Simulation summary

compound	symmetry	case	method	remark	result
dried amorphous SiO2, with strained, exposed Si and 1.4 free OH per nm²	-	surface O atom (bonded to 2 Si, and to B of the adsorbate; 1.4 Å below the adsorbate-free surface's top heavy atom) beside intact adsorbed BF3, coverage 0.69 per nm²	r2SCAN on r2SCAN+rVV10 geometries	one small patch, and a learned potential made the glass; the surface is metastable, as it has a lower form; at best metastable, as a reacted form is lower	ground-state Bader charge of O -1.60 e; QTAIM charge of O in the presence of the core hole, including the hole's charge -0.94 e
P-doped Cu(100) (one substitutional dopant, site 1.8 Å below the surface)	-	-	r2SCAN+rVV10 on rescaled rev-vdW-DF2 geometries	the same calculation in rev-vdW-DF2 missed its lab check on pure metals	energy change on replacing one copper atom with phosphorus drawn from gaseous PH₃ less 3/2 H₂, the removed atom going to solid copper 0.05 eV; segregation energy E_seg with respect to the same type of site at a depth of 5.4 Å (negative if this site is favoured) 0.16 eV
bare tetragonal SrTiO3(001), SrO-ended	-	etch step *Sr + *OH + HCl(g) → *Sr-Cl + H2O(g) (HCl turning OH into H2O, with its Cl going to Sr; once the site has reacted with 1 HCl), 1.21 nm² cell	RPBE//r2SCAN+rVV10	not checked against measurements; a barrierless path may exist; a higher saddle may lie on the way; the saddle covers only a later part of the step; the saddle covers only part of the step	reverse reaction barrier with the products still adsorbed 1.59 eV
otherwise hydrogen-terminated Si(001) 2x1 surface with rebonded SB-type steps	-	reaction GeH4(g) → GeH3* + H* (dissociative adsorption) at two neighbouring rebonded atoms at a step's foot (bare Ge and bare Ge), periodic surface cell, 4.73 nm²	transition-state theory on rev-vdW-DF2//r2SCAN+rVV10	r2SCAN+rVV10 missed its lab check on barriers	log10 of the reaction rate per free site in s⁻¹ from the gas at 1 Torr and 600 °C 4.5; log10 of the reaction rate per free site in s⁻¹ from the gas at 1 Torr and 800 °C 4.3; log10 of the reaction rate per free site in s⁻¹ from the gas at 1 Torr and 1000 °C 4.2; log10 of the surface reaction rate constant in s⁻¹, starting from the adsorbed state, at 400 °C 11.0; log10 of the surface reaction rate constant in s⁻¹, starting from the adsorbed state, at 600 °C 11.2; log10 of the surface reaction rate constant in s⁻¹, starting from the adsorbed state, at 800 °C 11.3
gaseous [ZnF2]2	-	name: zinc difluoride dimer	r2SCAN-D4//ωB97X-D3(BJ)	this method's mean absolute error is over its lab check's limit	first vertical ionization energy 11.74 eV
amorphous In-Ga-Zn oxide (In:Ga:Zn = 2:3:1)	-	Ga atom (bonded to 4 O; 3.88 Å from the defect) at an O vacancy (charge 0; the missing O was bonded to 2 In and 1 Ga; nearest metals In at 2.2 Å, In at 2.3 Å, Ga at 2.9 Å, In at 3.0 Å and Zn at 3.4 Å)	HSE06 on r2SCAN geometries	such values missed their lab check; a learned potential made the glass; it may ionize in a larger cell	NQCC C_Q for Ga-71 -7.6 MHz
InGaZnO₄ in the amorphous state	-	O atom (bonded to 3 In and 1 Zn; 3.55 Å from the defect) at interstitial H (charge -1; as a hydroxyl; nearest metals Zn at 2.4 Å, In at 2.6 Å, In at 2.6 Å, Zn at 2.8 Å and In at 3.2 Å)	DFT (r2SCAN)	such values missed their lab check; a learned potential made the glass; it may ionize in a larger cell; metals trap two of the electrons, and in HSE06 such forms are almost never as stable as charge +1; includes a lasting rearrangement of the glass; the sign means little, as η is near 1	¹⁷O quadrupolar coupling constant C_Q 2.22 MHz; η (EFG) 0.91
non-defective In–O bond near the a-Al₂O₃/In₂O₃(001) (bixbyite) interface	-	0.3 Å into the amorphous Al2O3 from interface 1, total charge 0, reaction: In-O + H2 → In-H + H-O	HSE06 + transition-state theory with a kT/h prefactor	one path at one site in one model; the bonds that change differ from those named; not checked against measurements	decadic logarithm of the forward rate constant in 1/s, corrected for zero-point energy, at 125 °C 10.8; decadic logarithm of the forward rate constant in 1/s, corrected for zero-point energy, at 400 °C 11.9
the reaction Ru(PhEt)* + O* → Ru(cyclo[C(CHCH3)CHCHCHCHCH])* + OH* on Ru(0001)	-	PhEt: ethylbenzene	RPBE//rev-vdW-DF2	the barrier may be too low, as DFT didn't follow the whole path	activation barrier with respect to the separately adsorbed reactants 1.40 eV
bare NiSi(010), in the setting Pnma, whose b is the shortest axis	-	reaction aniline → NHPh* + H* (by N-H scission), 1.13 nm² cell, gas at 10 Pa	transition-state theory on optB88-vdW//r2SCAN+rVV10	r2SCAN+rVV10 missed its lab check on sticking probabilities; assumes that the H is carried off; the slab has a lower form	log₁₀ of the net reaction rate per surface site (s⁻¹) at 150 °C, side reactions ignored 3.9; log₁₀ of the net reaction rate per surface site (s⁻¹) at 250 °C, side reactions ignored 4.4; log₁₀ of the net reaction rate per surface site (s⁻¹) at 350 °C, side reactions ignored 4.3; log₁₀ of the net reaction rate per surface site (s⁻¹) at 450 °C, side reactions ignored 4.0
monoclinic HfO2	P21/c	C on O's site, threefold O site, charge +4, C relaxed off the site, like an interstitial beside a vacancy, no free-carrier scattering, 1e20 defects/cm³, averaged over directions	HSE06 (partly with r2SCAN force constants) + T-matrix and Boltzmann transport	the same calculation in r2SCAN missed its lab check on dopants that give free carriers; the defect's scattering is probably a little low; the host's anharmonic force constants fit less well than usual	relative decrease in lattice thermal conductivity κ_L at 300 K 31 %; defect-induced thermal resistivity at 300 K 35 m K/kW
ZrB₂	P6/mmm	AlB₂ prototype, fully relaxed shear in the (11-20)[0001] slip system	DFT (r2SCAN)	past the first instability in r2SCAN	true shear stress τ at γ = 24.5% 47.1 GPa; true shear stress τ at γ = 28% 48.6 GPa; true shear stress τ at γ = 31.5% 48.3 GPa; true shear stress τ at γ = 35% 46.3 GPa
the reaction H2O* + I* → HI* + OH* on Mo(110)	-	-	rev-vdW-DF2	this method missed its lab check	activation barrier with respect to the separately adsorbed reactants 1.25 eV
clean AlN(10-10) surface	-	surface Al atom (bonded to 3 N, and to C of the adsorbate; 0.1 Å above the adsorbate-free surface's top heavy atom) beside intact adsorbed GaMe3, adsorbed at an areal density of 1.08/nm²	r2SCAN ΔSCF on r2SCAN+rVV10 geometries	its lab check passed, but had no case like this; partly dissociated, with a bond stretched by over 18%; at best metastable, as a reacted form is lower	Al 2p3/2 CLS relative to the substrate component 0.03 eV; initial-state Al 2p3/2 chemical shift referenced to the substrate signal -0.05 eV; final-state contribution to the Al 2p3/2 core-level shift relative to the substrate peak 0.08 eV
amorphous In-Ga oxide (In:Ga = 1:1)	-	O atom (bonded to 3 In and 1 Ga; 3.41 Å from the defect) at an O vacancy (charge 0; the missing O was bonded to 3 In and 1 Ga; nearest metals Ga at 1.7 Å, In at 2.0 Å, In at 2.5 Å, In at 2.7 Å and In at 3.2 Å)	DFT (r2SCAN)	not checked against measurements; a learned potential made the glass; it may ionize in a larger cell; with the core hole its sign may differ	initial-state oxygen 1s core-electron binding energy minus its mean value in the film without defects -0.39 eV; O 1s BE shift (initial state only, same atom, defective minus pristine) -0.20 eV
amorphous Al2O3 with 7.2 OH per nm²	-	MoOCl4 adsorbed on a full inhibitor layer of (dimethylamino)trimethylsilane (bound by SiMe3(NMe2) + H* → SiC3H9* + C2H7N; 2.7 per nm²), 1.11 nm² cell	rev-vdW-DF2//r2SCAN+rVV10	not checked against measurements; one patch of a glass that a learned potential made; the slab has a lower form	adsorption energy for molecular (undissociated) adsorption, negative if favorable -0.62 eV
an isolated pair of neutral Ge and Ir atoms	-	lowest electronic state found, classical scattering by the repulsive part of the potential, by centre-of-mass energy	scalar-relativistic MP2	not checked against measurements	diffusion cross-section Q⁽¹⁾ at E = 100 eV 4.58 Å²; diffusion cross-section Q⁽¹⁾ at E = 300 eV 3.02 Å²
Ga–Rb pair (neutral atoms, isolated)	-	lowest state identified, atoms colliding head-on, vs. initial relative kinetic energy	scalar-relativistic PBE0	not checked against measurements	distance of closest approach at 1000 eV 0.607 Å; distance of closest approach at 3000 eV 0.4223 Å
rearranged form of amorphous Si3N4 with F and NH	-	one impact of a neutral 25 eV Ar atom, incident along the normal, aimed at a point 0.1 Å from the highest Si atom, on a line that passes 0.69 Å from F 0.6 Å above the top and 0.10 Å from Si 0.8 Å below the top, slab at 0 K	r2SCAN+rVV10 on r2SCAN geometries	not checked against measurements; one trajectory, not a mean; a learned potential made the glass	net energy change of the relaxed slab plus any departed species at rest, relative to the pristine slab and the free projectile 3.60 eV
dissociation of adsorbed SiH₂CH₃ into adsorbed CH₃ and SiH₂ on the Si-terminated (112) surface of tetragonal MoSi₂	-	-	RPBE//rev-vdW-DF2	only an estimate, as no saddle converged	E_a from the adsorbed reactant 1.15 eV
clean (110) facet of W	-	reaction Hf(NMe2)4 → Hf(NMe2)3* + NMe2* (Hf(NMe2)4 = tetrakis(dimethylamido)hafnium) at a full inhibitor layer of trichloro(propyl)silane (bound by Si(nPr)Cl3 → SiC3H7* + 3 Cl*; 1.3 per nm²), at a gas pressure of 10 Pa, in a 1.48 nm² simulation cell	transition-state theory on r2SCAN+rVV10	not checked against measurements; from a constrained structure, not a true saddle; the inhibitors move aside, over an unknown barrier; the product can fall back, so it assumes a further step that takes 1 s; with estimated vibrations	log₁₀ of the net reaction rate per surface site (s⁻¹) at 150 °C, side reactions ignored 4.0; log₁₀ of the net reaction rate per surface site (s⁻¹) at 250 °C, side reactions ignored 0.2; log₁₀ of the net reaction rate per surface site (s⁻¹) at 350 °C, side reactions ignored -2.9
substitutional nitrogen impurity (N_O) in amorphous In-Ga-Zn-O of composition In:Ga:Zn = 2:1:3	-	E_F at CBM, vs. ½N₂ and ½O₂, original O-site coordination: 1 Zn (1.89 Å) + 2 In (2.05, 2.12 Å)	HSE06 (relaxed in HSE06)	a learned potential made the glass; not checked against measurements, and a related check on crystals missed; one site in one model	ΔE_f (charge +1) 5.05 eV; ΔE_f (charge 0) 4.62 eV; ΔE_f (charge -1) 4.63 eV
L12 Pt₃Ga	-	cell and coordinates from the r²SCAN meta-GGA	r2SCAN + spin-orbit coupling	the lattice has imaginary phonons at 295 K in one or more functionals	ρλ at constant λ 13.4 ×10⁻¹⁶ Ω m²
reaction in which OH⁻ cleaves the Ge–N bond of Ge(OH)₃-NHGe(OH)₃, a model fragment of an oxidised germanium nitride surface, in an aqueous medium	-	3 additional explicit water molecules, 1 M etchant, associative mechanism	ωB97M-V/C-PCM//B3LYP-D4	this method missed its lab check; in ωB97M-V/SMD it lies below a neighboring minimum, so is no barrier from that side	Gibbs free energy of the fourth transition state (Ge-N bond cleavage) relative to the separated reactants at 25 °C -15.8 kJ mol⁻¹